Calculated properties

Within B1WC, Sn2YLaSb2O12 (P31m, #157) (remark: doubtful: it includes the strain energy of another functional's geometry) is found to have a mixing enthalpy with respect to P-31m LaSnSbO6 and P-31m YSnSbO6 of -0.418 meV per atom.